At the r2SCAN+rVV10 level, HgAlS2 [P-1] shows an atomic volume of 22.9 Å^3/atom.
At the r2SCAN+rVV10 level, BaRu2Sb2 [I4/mmm] shows an atomic volume of 24.1 Å^3/atom.